| formula | system | functional | remark | result |
|---|---|---|---|---|
| adsorbed H atom on F-precovered Ru(0001), F precoverage 11.8 × 10¹⁴ cm⁻² | A = 1.02 nm² | rev-vdW-DF2 | this method missed its lab check on clean surfaces | formation energy (against H2(g)) -0.08 eV; change in adsorption energy from the clean surface (positive if weaker) 0.54 eV |
| interstitial-type Cu defect near the boundary of non-crystalline HfO₂ on non-crystalline In₃GaZn₂O₈ | 0.5 Å into the amorphous In3GaZn2O8 from interface 2, bonded to 4 O + 1 Zn at charge +3, bonded to 2 O + 1 Zn at charge +1, Fermi level at the VBM of amorphous In3GaZn2O8, against fcc Cu | HISS | one site in one model; includes a wider rearrangement of the stack; not converged with the cell's size; a hybrid's energy for a metal is a doubtful reference; not checked against measurements | formation energy (charge +3) -5.33 eV |